DFT results

Calculations on triclinic Ce$_2$RbBr$_8$ (P$\bar{1}$) with r2SCAN+U yield a net magnetic moment μ of 0.1 μ_B/atom.
With r²SCAN, we obtain for monoclinic Sc$_4$BBr$_2$Cl$_3$ (C2/m) a density of states at the Fermi level of 0.40 per eV per atom.
With r2SCAN+rVV10 shifted to the HSE06 gap, we obtain for AgPd3Cl8 (C2/m) a photon energy hν at the 10 per micron onset of direct absorption of 1.74 eV and an ideal solar conversion efficiency of a 0.5 micron thick PV cell without phonon-assisted absorption of 26.0 %.
With r²SCAN, we obtain for trigonal NiFe$_2$ (P$\bar{3}$m1) a net magnetic moment μ of 2.1 μ_B/atom.
With r2SCAN+rVV10, we obtain for orthorhombic CeCsSeF$_2$ (Cmcm) an electric field gradient V$_{zz}$ at F of 0.24 ×10²¹ V/m² and an asymmetry parameter η of the F EFG tensor of 0.13.
With r2SCAN+U, we obtain for monoclinic Ca$_2$NiMnCm$_2$O$_8$ (Cm) a m*$_h$,b of 0.62 m_0, a hole mass parallel to the c-axis of 0.67 m_0 and an a-axis hole effective mass of 26 m_0.
With HSE, we obtain for rhombohedral Tl$_2$PbSe$_2$O$_8$ (R$\bar{3}$m) a theoretical E$_{gap}$ of 4.9 eV.
Calculations on rhombohedral IrNiF$_6$ (R$\bar{3}$) with r2SCAN+U yield a Ni 3d electron count per atom (filled states) of 8.1, a Ni 3d-band center vs. VBM (occupied states) of -3.13 eV, an Ir 5d electron count per atom (filled states) of 6.4, an Ir 5d-band center vs. VBM (occupied states) of -3.17 eV, a F 2p electron count per atom (filled states) of 5.6 and a F 2p-band center vs. VBM (occupied states) of -4.77 eV.
With r²SCAN, we obtain for monoclinic ZnCuAs$_2$O$_7$ (P2$_1$/c) a net magnetic moment μ of 0.0 μ_B/atom.
With r²SCAN, we obtain for tetragonal Pd$_3$RuLa$_2$Ge$_4$ (P$\bar{4}$m2) an average Bader charge of La of 1.61 e, an average Bader charge of Ru of -0.51 e, an average Bader charge of Pd of -0.79 e and an average Bader charge of Ge of -0.08 e.
Calculations on tetragonal HfBa$_4$As$_4$ (P4$_2$/nmc) with r2SCAN+rVV10 yield an energy above the ground-state hull of 21 meV atom⁻¹, an E$_{coh}$ of 4.44 eV atom⁻¹, a density of 5.42 g/cm³ and a formation energy with SOC of -1.349 eV atom⁻¹.
With r²SCAN, we obtain for trigonal LaSiBO$_5$ (P3$_1$) an enthalpy of formation of -3.2 eV atom⁻¹.
With r2SCAN+rVV10, we obtain for orthorhombic ScPoBr (Pmmn) an in-plane electron mass of 0.78 m_0, an electron DOS effective mass of 1.9 m_0, a N$_c$ at 300 K of 6.5e+19 cm⁻³, an energy of the next conduction band above the lowest one of 0.00 eV, a valence-band hole effective mass of 0.32 m_0 and an in-plane effective mass of holes of 0.22 m_0.
Calculations on orthorhombic Y$_4$GeSe$_2$ (Cmcm) with r2SCAN+rVV10 yield a density of states at the Fermi level of 0.50 per eV per atom.
With r²SCAN, we obtain for cubic ordered NiGa$_{0.5}$Al$_{0.5}$ (Fm$\bar{3}$m) a reflectivity at 450 nm of 46 %, a reflectivity at 550 nm of 31 %, a reflectivity at 633 nm of 35 % and a reflectivity at 650 nm of 36 %.
With r²SCAN, we obtain for tetragonal LaSr$_3$Si$_8$ (P$\bar{4}$m2) a bare Drude plasma energy of 3.28 eV, a smallest eigenvalue of the unscreened plasma frequency tensor of 2.04 eV, a position of the lowest plasmon resonance of 14.05 eV, a plasmonic figure of merit −ε′/ε″ at 633 nm of 0.09, an absorptance averaged over the solar spectrum in the opaque limit of 44 % and a light transmittance τ$_v$ of a 10 nm layer of 34 %.